Computed values

crystal, symmetry, method, result
BiCl6LiPb, P-31c, r²SCAN+rVV10, nearest neighbours (Li–Cl) 2.56 Å; nearest neighbours (Bi–Cl) 2.71 Å; nearest neighbours (Pb–Cl) 2.89 Å
DyNi4Au, F-43m, r²SCAN, mean Bader charge (Dy) 1.58 e; mean Bader charge (Ni) -0.22 e; mean Bader charge (Au) -0.69 e
CuInTb, P-62m, r²SCAN, nearest neighbours (Cu–In) 2.72 Å; nearest neighbours (Tb–Cu) 2.98 Å
AlF4Li, P21/c, r²SCAN, quadrupole coupling size (Al) 10.1 MHz; highest NQR line (Al) 3.03 MHz
B2Ni5Y, Immm, r²SCAN, mean Bader charge (Y) 1.74 e; mean Bader charge (Ni) -0.18 e; mean Bader charge (B) -0.43 e
BaCa2MgRh, P4/mmm, r²SCAN, quadrupole coupling size (Ca) 4.60 MHz; highest NQR line (Ca) 0.986 MHz; field gradient Vzz (Mg) -2.67 ×10²¹ V/m²; field gradient's asymmetry (Mg) 0.00; quadrupole coupling size (Mg) 12.9 MHz; highest NQR line (Mg) 3.86 MHz
AsCr2Na2S6, C2/m, r²SCAN shifted to the HSE06 gap, refractive index at 589 nm (nearly perpendicular to the ab plane) 2.75; refractive index at 589 nm (at 3° from a) 3.55; refractive index at 589 nm (along b) 3.55
MoNbW, Fmm2, r²SCAN, formation energy -0.06 eV per atom